DFT results

formula & symmetry & theory & result \\
\hline
SrCr$_{3}$O$_{13}$P$_{3}$ & #11 & r2SCAN+U & nearest neighbours (P–O) 1.51 Å; nearest neighbours (Cr–O) 1.88 Å; nearest neighbours (Sr–O) 2.48 Å \\
CrW$_{5}$Ta$_{6}$ & #71 & r2SCAN & nearest neighbours (Ta–W) 2.76 Å; nearest neighbours (Ta–Cr) 2.79 Å \\
Cs2B12H12 & Fm-3 & r2SCAN & nearest neighbours (B–H) 1.20 Å; nearest neighbours (Cs–H) 3.13 Å \\
Rh$_{2}$Cs$_{3}$H$_{9}$ & #194 & r2SCAN & nearest neighbours (Rh–H) 1.59 Å; nearest neighbours (Cs–H) 3.15 Å \\
IrNiCo$_{14}$ & #123 & r2SCAN & nearest neighbours (Co–Co) 2.46 Å; nearest neighbours (Co–Ir) 2.51 Å; nearest neighbours (Co–Ni) 2.51 Å \\
Au$_{2}$ZrSc & #6 & r2SCAN & nearest neighbours (Zr–Au) 2.82 Å; nearest neighbours (Sc–Au) 2.84 Å \\
SrLaMnWO6 & I-4 & r2SCAN+U & nearest neighbours (W–O) 1.90 Å; nearest neighbours (Mn–O) 2.10 Å; nearest neighbours (La–O) 2.44 Å; nearest neighbours (Sr–O) 2.60 Å \\
HfCuNS & #166 & r2SCAN & nearest neighbours (Hf–N) 2.14 Å; nearest neighbours (Cu–S) 2.33 Å \\